Calculated properties

| compound | space group | theory | remark | E_mix (ref. Ba3In2O6 and Ba3Al2O6, both I4/mmm) [meV/atom] |
|---|---|---|---|---|
| ordered Ba3Al0.5In1.5O6 | Amm2 | DFT-r2SCAN | doubtful: the cell and its end members may not have kept one structure | 4.909 |